Simulation summary

formula & symmetry & functional & lowest Γ-point phonon frequency excluding acoustic modes (imaginary reported as negative) [1/cm] \\
\hline
Rb2LiCrBr6 & P-3m1 & GGA-PBEsol & 24.15 \\